We ran DFT (r2SCAN) on the (100) surface of stannite CuZn2InS4 (space group I-42m) (8.1 Å film) and found that its γ_surf is 1.08 J m⁻².
When the (110) surface of TiVZn4 (space group No. 123) (3.8-Å-thick slab) is calculated with hybrid DFT (HSE06), the spin polarisation near the Fermi level is -44.56 % and the largest local magnetic moment (spin contribution) is 1.597 μB.
We ran hybrid DFT (HSE06) on the (010) surface of Ag3SeF2 (space group No. 71) (10.3-Å-thick slab) and found that its electron work function is 5.53 eV.
When Ti-site Zr in TiNbGaAl (space group No. 47) (1 out of 8) is calculated with DFT (PBEsol), the mean density of states in a window of roughly ±0.4 eV centred on EF is 0.557 states/eV per atom.
We ran DFT (r2SCAN) on the (001) surface of AgZn4 (space group No. 71) (6.8-Å-thick slab) and found that its γ_surf is 1.16 J m⁻².
We ran MACE-MPA-0 (machine-learned potential) on the (100) surface of TiRhCu2 (space group No. 139) (7.1-Å-thick slab) and found that its γ_surf is 1.92 J m⁻².
When AlVO4 (aluminium vanadate) (space group No. 30) is calculated with PBEsol+DMFT, the largest long-lived d-shell local moment in the paramagnetic state is 0.040 μB and the maximum instantaneous local moment of a d shell is 1.449 μB.
When a neutral La vacancy in LiLa2RuO6 (space group P21/c) (40-atom cell) is calculated with DFT (r2SCAN) (remark: not the ground state), the calculated largest eigenvalue gap in the neighborhood of the Fermi level is 0.360 eV and the calculated gap between the highest occupied and lowest unoccupied levels is 0.083 eV.